## freestanding ZrO<sub>2</sub> membrane with (-111) faces and 6 cation layers, derived from the monoclinic P21/c polymorph, clean surfaces, 2 Nd substituting for Zr and 1 O vacancy per 44 Å² cell, dopants in the central layers
PBEsol on r2SCAN+rVV10 geometries results
remark: not checked against measurements
Nd substitution energy, hexagonal Nd<sub>2</sub>O<sub>3</sub> consumed and monoclinic ZrO<sub>2</sub> produced: 0.697 eV per Nd
magnitude of the doping-induced change in the vacuum-level step: 0.25 eV

## a free-standing (110) film of 6 cation layers cut from rutile (P42/mnm) TiO2, 2×1 cell, bare, doped with 2 Nd for Ti and 1 O vacancy per 38 Å² cell, dopants in the second cation layer
LDA on r2SCAN+rVV10 geometries results
remark: not checked against measurements
solution energy (taking up hexagonal Nd2O3 and giving off rutile TiO2): 0.518 eV per Nd
change in vacuum-level offset upon doping (face nearer the dopants minus far face): 0.22 eV